formula	symmetry	case	theory	magnetic moment [Bohr magnetons per atom]	measured
CoNi2In3	P4/mmm	-	LDA	0.09	-
Ni2CoAl3	Cmmm	on the lattice of Ru2CoAl3	WC	0.10	-
V2Sn3Se10	P-3m1	at 8 GPa	r²SCAN+D3(BJ)	0.16	-
CoAuAgIn	I-4m2	-	PBEsol	0.00	-
Sc4IrCoAu2	R-3m	-	vdW-DF2	0.06	-
Pd3Fe7	C2/m	spins ferromagnetic	MVS	2.19	-
MnAl	Imma	spins ferromagnetic	optB86b-vdW	0.64	-
CoFe	Pnma	on the lattice of CoRh	r2SCAN	2.37	unstrained CoFe (ordered CsCl type, Pm-3m): saturation moment per atom = 2.5 μB (298 K, atomically ordered, approximate value)
Ti3VCrN5	R3m	-	WC	0.21	-
CrNi2Rh	P4/mmm	-	PBEsol+SOC	0.36	-
Mn2RuGa	P4/mmm	at 8 GPa	TM	0.00	Mn2RuGa (C1b, F-43m): saturation moment per atom = 0.1 μB (cubic film)
IrCo2Cu2Al	Imm2	at 3 GPa	HSE06	0.78	-